C4H6AgN3O3S (P-1, triclinic) by r²SCAN+rVV10 -> electron DOS effective mass 2.4 mₑ, Nc at 300 K 9.1e+19 cm⁻³, energy separation between the two lowest conduction bands 0.58 eV, effective mass of a hole (m*h) 14 mₑ, hole density-of-states effective mass 15 mₑ, valence band effective density of states Nv at 300 K 1.5e+21 cm⁻³
Pb4(CO3)Cl6·H2O (P2_1/m, monoclinic) by r²SCAN+rVV10 -> electron DOS effective mass 0.89 mₑ, Nc at 300 K 2.1e+19 cm⁻³, energy separation between the two lowest conduction bands 0.00 eV, effective mass of a hole (m*h) 2.3 mₑ, hole density-of-states effective mass 2.2 mₑ, valence band effective density of states Nv at 300 K 8.2e+19 cm⁻³
C6H12Br2N4NiO2 (P2_1/c, monoclinic) by r²SCAN+rVV10 -> electron DOS effective mass 12 mₑ, Nc at 300 K 1.1e+21 cm⁻³, ΔE to next CB (same spin) 0.83 eV, effective mass of a hole (m*h) 30 mₑ, hole density-of-states effective mass 15 mₑ, valence band effective density of states Nv at 300 K 1.4e+21 cm⁻³
Zn2Pd3O8 (C2/m, monoclinic) by DFT (r2SCAN) -> electron DOS effective mass 3.4 mₑ, Nc at 300 K 1.6e+20 cm⁻³, energy separation between the two lowest conduction bands 0.36 eV, effective mass of a hole (m*h) 3.2 mₑ, hole density-of-states effective mass 3.6 mₑ, valence band effective density of states Nv at 300 K 1.7e+20 cm⁻³
RbKPbBr4 (I4mm) by r²SCAN+rVV10 -> electron DOS effective mass 0.96 mₑ, Nc at 300 K 2.4e+19 cm⁻³, energy separation between the two lowest conduction bands 0.00 eV, effective mass of a hole (m*h) 0.32 mₑ, hole density-of-states effective mass 1.0 mₑ, valence band effective density of states Nv at 300 K 2.5e+19 cm⁻³
YCrTiO6 (Cc, monoclinic) by r²SCAN+U -> electron DOS effective mass 9.6 mₑ, Nc at 300 K 7.5e+20 cm⁻³, ΔE to next CB (same spin) 0.00 eV, energy of the opposite-spin conduction band minimum above the CBM 1.05 eV, effective mass of a hole (m*h) 7.4 mₑ, hole density-of-states effective mass 5.1 mₑ
Ca3Al2Sb4 (Pnnm) by r²SCAN+rVV10 -> electron DOS effective mass 0.53 mₑ, Nc at 300 K 9.7e+18 cm⁻³, energy separation between the two lowest conduction bands 0.05 eV, effective mass of a hole (m*h) 0.23 mₑ, hole density-of-states effective mass 0.27 mₑ, valence band effective density of states Nv at 300 K 3.5e+18 cm⁻³
HgCdSeS (R3m) by r²SCAN+rVV10 -> electron DOS effective mass 0.036 mₑ, Nc at 300 K 1.7e+17 cm⁻³, energy separation between the two lowest conduction bands 1.98 eV, effective mass of a hole (m*h) 0.61 mₑ, hole density-of-states effective mass 1.4 mₑ, valence band effective density of states Nv at 300 K 4e+19 cm⁻³